First-principles data

Q: What does CCSD(T)//ωB97X-D3(BJ) give for the gas-phase protolysis Al(CH3)2Cl + HI → Al(CH3)ClI + CH4 (remark: the same calculation in ωB97M-V missed its lab check on activation energies; its basis overbinds saddles with such heavy atoms, so the barrier is probably too low)?
A: The activation enthalpy at 298 K relative to the separated reactants on the singlet surface is 16.2 kJ/mol.

Task: estimate the LAK on r2SCAN geometries result for a Ga atom (bonded to 4 O; 3.83 Å from the defect) at interstitial H (charge -1; as H on metal; nearest metals In at 1.7 Å, Zn at 2.8 Å, Ga at 3.6 Å and Ga at 3.8 Å) in low-density amorphous InGaZnO4 (4.75 g/cm³) (remark: such values missed their lab check; a learned potential made the glass; usually not the lowest form at this charge).
Answer: ⁷¹Ga quadrupolar coupling constant C_Q -9.8 MHz

Task: estimate the transition-state theory on ωB97M-V//r2SCAN+rVV10 result for HfCl4 adsorbed on clean amorphous HfO2 (lateral cell area 1.19 nm², under 10 Pa of gas) (remark: not checked against measurements; one patch of a glass that a learned potential made; the adsorbed molecule has a nearly broken bond).
Answer: log10 θ_mol,eq (fractional, non-reactive) at 250 °C 0.0

Task: estimate the B2GP-PLYP-D3(BJ)//ωB97X-D3(BJ) result for gaseous CoH2Cl (name: chlorodihydridocobalt) (remark: not checked against measurements).
Answer: first VDE of the corresponding monoanion 3.55 eV

Q: What does DFT-r2SCAN give for an O atom (bonded to 4 In; 3.53 Å from the defect) at interstitial H (charge -1; as a hydroxyl; nearest metals In at 2.9 Å, In at 2.9 Å, In at 2.9 Å, In at 3.0 Å and In at 3.0 Å) in amorphous In2O3 (remark: such values missed their lab check; a learned potential made the glass; it may ionize in a larger cell; metals trap two of the electrons, and in HSE06 such forms are almost never as stable as charge +1; includes a lasting rearrangement of the glass)?
A: The C_Q (e²qQ/h) of ¹⁷O is -1.97 MHz and the asymmetry parameter η of the electric field gradient tensor is 0.70.

Task: estimate the RPBE//rev-vdW-DF2 result for the reaction Ru(C2H4)Cl3* → RuCl3* + C2H4* on Ru(0001) (remark: further bonds break past the saddle).
Answer: activation barrier relative to the adsorbed reactant 0.58 eV

Q: What does r2SCAN+rVV10 give for AlN (wurtzite), Ca content 4.17% and Sn content 4.17% of cation sites (zero stress, one Al44Ca2Sn2N48 special quasirandom structure (SQS))?
A: The mean BEC of N perpendicular to c is -2.55 e and the mean Born effective charge of nitrogen parallel to the c axis is -2.71 e.

Task: estimate the PBE0-D3(BJ)//ωB97X-D3(BJ) result for the precursor complex for gas-phase conversion of MoOF4 and SiCl(OSiH3)3 into MoOClF3 and SiF(OSiH3)3 (singlet; second reactant: a molecular model of a chloride; surface modeled: silica) (remark: not checked against measurements).
Answer: ΔH(298 K) relative to separated reactants -45.0 kJ/mol

Q: What does DD-r2SCAN give for a vacancy of Ga in beta-Ga2O3 [C2/m] (on the Ga site with 4 O neighbours at a mean 1.84 Å, net spin 1 μB at charge 0 and 2 μB at charge -1, in a metastable form at charge 0) (remark: one charge is never the lowest (negative U); may be a broken-symmetry spin state)?
A: The acceptor level (-1/0) above Ev is 1.89 eV and the acceptor level (-1/0) below Ec is 3.65 eV.

Task: estimate the transition-state theory on optB88-vdW//r2SCAN+rVV10 result for HfCl4 adsorbed on bare (110) face of copper (1.08 nm² surface unit cell) (remark: not checked against measurements).
Answer: Arrhenius E_des for intact molecular desorption at 250 °C 1.64 eV, base-10 logarithm of the rate constant for desorption of the intact molecule in s⁻¹ at 150 °C -2.2, base-10 logarithm of the rate constant for desorption of the intact molecule in s⁻¹ at 250 °C 1.6, base-10 logarithm of the rate constant for desorption of the intact molecule in s⁻¹ at 350 °C 4.1 and base-10 logarithm of the rate constant for desorption of the intact molecule in s⁻¹ at 450 °C 5.9

Q: What does r2SCAN+rVV10 give for w-SiC with a 180° domain wall on (10-10) (zigzag IDB* between domains of opposite polarity) (remark: not checked against measurements; small changes of the gap are unreliable)?
A: The calculated Eg (of a single domain, on the supercell's k-mesh) is 2.68 eV, the calculated Eg (with the walls, on the supercell's k-mesh) is 2.71 eV, the VBM energy measured from the VBM of a single domain is 0.01 eV and the conduction-band edge shift relative to a single domain is 0.05 eV.

Q: What does optB86b-vdW on r2SCAN geometries give for Hf at the Sc position (Hf_Sc) in ScAl3 [Pm-3m] (chemical potentials bounded by the elemental phases or spontaneous vacancy formation, competing compounds not considered) (remark: not checked against measurements)?
A: The defect formation energy of dissolved Hf, Al-rich chemical potentials, bulk Hf reference is -1.61 eV and the defect formation energy of dissolved Hf, Sc-rich chemical potentials, bulk Hf reference is 0.31 eV.

Task: estimate the r2SCAN+rVV10//rev-vdW-DF2 result for the reaction cyclo[CH2CHCHCHCHCH]* → C6H6* + H* on Rh(111) precovered with 7.9 CO per nm² (1.01 nm² surface supercell) (remark: the same calculation in rev-vdW-DF2 missed its lab check on clean surfaces' barriers; the slab's lower magnetic state isn't used).
Answer: activation barrier relative to the adsorbed reactant 0.32 eV, reverse activation barrier from the separately adsorbed products 1.05 eV and transition-state destabilisation relative to the clean surface, both energies referenced to the gas (positive = less stable) 0.65 eV

Task: estimate the DFT-PBEsol result for the perovskite compound SrHfO3 (epitaxial (001) film, -1% in-plane biaxial strain, P21/m symmetry, axes apc ≤ bpc) (remark: the same calculation in PBEsol on the r2SCAN+rVV10 structure missed its lab check).
Answer: electronic contribution to the permittivity along a 4.44, b-axis optical permittivity 4.42 and high-frequency relative permittivity parallel to the c axis 4.47

Task: estimate the r2SCAN+rVV10//rev-vdW-DF2 result for AlCl2I adsorbed on NiAl(110) exposing both Al and Ni atoms (remark: the same calculation in rev-vdW-DF2 missed its lab check; a pose with a barely broken bond is lower; some starts fell apart, so it may be short-lived).
Answer: adsorption energy E_ads (negative = bound) -1.98 eV and energy of formation from Al(s), HCl(g), HI(g) and H2(g) -5.00 eV

Task: estimate the LDA on r2SCAN+rVV10 geometries result for a free-standing (111) film of 2 cation layers cut from polar orthorhombic (Pca21) Hf0.5Zr0.5O2 (polar axis c, Hf and Zr in alternate planes, with 1 × (OH⁻ added on the positive face and H⁺ added on the negative face) per 45 Å² cell) (remark: not checked against measurements).
Answer: surface energy γ (mean of both faces, relative to the crystal and free H2O at 0 K) 1.14 J/m2, E_rel w.r.t. monoclinic P21/c bulk and H2O(g) at 0 K 846.8 meV per cation, relative energy of the parent bulk polymorph, referenced to bulk monoclinic P21/c 43.3 meV per cation and adsorption energy ΔE_ads of H2O on the bare slab, normalized per pair of surface charges added (negative if stabilizing) -1.925 eV

Q: What does HSE06 on r2SCAN geometries give for an In atom (bonded to 5 O; 3.83 Å from the defect) at an O vacancy holding one H (charge +1; as H on metal; the missing O was bonded to 1 In and 2 Ga; nearest metals Ga at 1.7 Å, In at 2.2 Å, Ga at 2.8 Å, In at 3.4 Å and Ga at 3.6 Å) in amorphous In-Ga-O with In:Ga = 1:1 (remark: such values missed their lab check, which had only other elements; a learned potential made the glass; includes a lasting rearrangement of the glass)?
A: The QCC C_Q for In-115 is -320 MHz.

Q: What does transition-state theory on HSE06-D3(BJ)//r2SCAN+rVV10 give for bis(acetylacetonato)dioxomolybdenum adsorbed on a-TiO2 (4.1 OH/nm²) (1.46 nm² surface unit cell) (remark: not checked against measurements; a lower, reacted state exists; one patch of a glass that a learned potential made)?
A: The Arrhenius E_des for intact molecular desorption at 250 °C is 1.84 eV, the base-10 logarithm of the rate constant for desorption of the intact molecule in s⁻¹ at 150 °C is -1.3, the base-10 logarithm of the rate constant for desorption of the intact molecule in s⁻¹ at 250 °C is 2.9, the base-10 logarithm of the rate constant for desorption of the intact molecule in s⁻¹ at 350 °C is 5.7 and the base-10 logarithm of the rate constant for desorption of the intact molecule in s⁻¹ at 450 °C is 7.7.

Q: What does transition-state theory on r2SCAN+rVV10 (no better than guessing on published processes) give for the initial uptake of HfCl4 after the inhibitor benzenethiol (100 Pa; a layer with a one-molecule gap in each cell wherever it stays) on bare W(110) versus amorphous SiO2 with 4.1 OH per nm² (precursor at 10 Pa) (remark: this method missed its lab check on sticking probabilities; first steps on ideal surfaces, not a film's selectivity; one patch of a glass that a learned potential made; the slab has a lower form; this approach missed its lab check on selectivity; uptake on W(110) may be too high)?
A: The orders of magnitude by which uptake on W(110) is faster than on SiO2 at 150 °C is 0.0, the orders of magnitude by which uptake on W(110) is faster than on SiO2 at 250 °C is 0.0 and the orders of magnitude by which uptake on W(110) is faster than on SiO2 at 350 °C is 0.0.

Q: What does DFT-PBEsol give for Sn2Au4K [I-4c2] (r2SCAN-optimized geometry)?
A: The ⟨vF⟩ is 7.78 ×10⁵ m/s.

Task: estimate the DD-PBE0 result for an interstitial N2 in amorphous InGaZnO_x (In:Ga:Zn = 2:1:1) (for EF at the CB minimum and a reservoir of N2 gas, at the edge of a void where it settles at charge 0 as undissociated N2, one N having zero metal coordination and its partner attached to Zn at 2.43 Å) (remark: a learned potential made the glass; not checked against measurements; without dispersion; one site in one model).
Answer: formation energy in charge state 0 0.52 eV

Q: What does r2SCAN+rVV10 give for polar orthorhombic (Pca21) Hf0.5Zr0.5O2 with La on 6.25% of the cation sites and compensating vacancies on 1.56% of the O sites (clamped to the polar phase's (001) plane at -3% biaxial strain, in its own lowest orientation, one quasi-random Hf15Zr15La2O63 cell) (remark: not checked against measurements)?
A: The pseudocubic short-axis length is 4.914 Å, the intermediate edge length of the pseudocubic cell is 5.123 Å and the length of the longest pseudocubic cell edge is 5.340 Å.

Q: What does ωB97M(2)//PBE0-D3(BJ) give for the gas-phase reaction SiH2I2 + NH3 → SiHI2(NH2) + H2 (remark: not checked against measurements; the barrier from the reactants' complex may be much higher)?
A: The ΔH‡ (298 K), one step, relative to separated reactants is 150.3 kJ/mol.

Task: estimate the rev-vdW-DF2//PBE0-D3(BJ) result for the gas-phase reaction Al(Me-amd)I2 → Al(CH3)I2 + CH3NCNCH3 (Me-amd: N,N'-dimethylacetamidinate) (remark: not checked against measurements).
Answer: heat of reaction, ΔH, at 298 K 258.9 kJ/mol